## aminated m-HfO2(001) with 3.8 bridging NH2/nm² and 3.8 bridging OH/nm², C atom (bonded to 3 H and N; one of 8 alike) of intact adsorbed Hf(NMe2)4, surface concentration Γ = 0.95 nm⁻²
r²SCAN+rVV10 results
remark: the surface is metastable, as it has a lower form; at best metastable, as a reacted form is lower
shortest bond length C-H: 1.09 Å
longest bond length C-H: 1.10 Å
bond length C-N: 1.46 Å
height above the adsorbate-free surface's top heavy atom: 2.4 Å

## bare GaAs(110), C atom (bonded to 3 H and N; one of 8 alike) of intact adsorbed Zr(NMe2)4, coverage 0.74 per nm²
r²SCAN+rVV10 results
shortest bond length C-H: 1.09 Å
longest bond length C-H: 1.10 Å
bond length C-N: 1.45 Å
height above the adsorbate-free surface's top heavy atom: 4.4 Å

## hydroxylated bixbyite In2O3(111), with 3.4 bridging OH per nm², C atom (in C8H25HfN4; bonded to 3 H and N; one of 8 alike) of reacted Hf(NMe2)4 (turned into C8H25HfN4 (with H from the slab, on In and O)), coverage 0.56 per nm²
r²SCAN+rVV10 results
remark: other products may be lower
shortest bond length C-H: 1.09 Å
longest bond length C-H: 1.10 Å
bond length C-N: 1.45 Å
height above the adsorbate-free surface's top heavy atom: 3.4 Å

## W(110)-(2×1) with 0.5 ML of O in threefold hollow sites, C atom (in C2H5Zn; bonded to 3 H and C) of the adsorbed product of the step ZnEt2 → ZnEt* + Et*, surface concentration Γ = 0.88 nm⁻²
r²SCAN+rVV10 results
remark: the product may have lower forms
shortest bond length C-H: 1.09 Å
longest bond length C-H: 1.10 Å
bond length C-C: 1.53 Å
height above the adsorbate-free surface's top heavy atom: 3.3 Å

## AlN(0001) with 75% F coverage relative to the top-layer Al sites, C atom (bonded to 3 H and N; C-N 1.49 Å) of intact adsorbed HNMe2, surface concentration Γ = 1.00 nm⁻²
r²SCAN+rVV10 results
remark: the slab has an unscreened polarization field; a bond of the surface opens
shortest bond length C-H: 1.09 Å
longest bond length C-H: 1.10 Å
height above the adsorbate-free surface's top heavy atom: 0.6 Å

## clean Cu(111) surface, C atom (bonded to 2 H and 2 C; one of 2 alike) of intact adsorbed (1,3-cyclohexadiene)(methylcyclopentadienyl)iridium, surface concentration Γ = 0.67 nm⁻²
r²SCAN+rVV10 results
remark: partly dissociated, with a bond stretched by over 18%
shortest bond length C-H: 1.09 Å
longest bond length C-H: 1.10 Å
shortest bond length C-C: 1.51 Å
longest bond length C-C: 1.54 Å
height above the adsorbate-free surface's top heavy atom: 4.9 Å

## α-cristobalite SiO2(101) slab carrying 4.9 OCH3 per nm² of surface, surface C atom (bonded to 3 H, and to N of the adsorbate; 0.5 Å above the adsorbate-free surface's top heavy atom) beside reacted aniline (split into C7H9N (with CH3 from the slab, with no bond to the surface) and H (on O)), surface concentration Γ = 0.61 nm⁻²
r²SCAN+rVV10 results
remark: other products may be lower
shortest bond length C-H: 1.09 Å
longest bond length C-H: 1.10 Å
bond length C-N (to the adsorbate): 1.46 Å

## pristine wurtzite ZnO(10-10), C atom (in CH3Al; bonded to 3 H and Al) of the adsorbed product of the step AlMe2* → AlMe* + Me* (earlier: AlMe3 monomer dissociates at its bond to Me), surface concentration Γ = 0.75 nm⁻²
r²SCAN+rVV10 results
remark: the product may have lower forms
shortest bond length C-H: 1.09 Å
longest bond length C-H: 1.10 Å
bond length C-Al: 1.98 Å
height above the adsorbate-free surface's top heavy atom: 2.0 Å